With RPBE//rev-vdW-DF2, we obtain for C6* (ring) → C6* (chain) on CoSi2(111) (Si-terminated) (chain-C6: a chain of bare carbon atoms, ring-C6: a ring of bare carbon atoms) an intrinsic activation energy of the surface step, from the adsorbed reactant of 0.55 eV.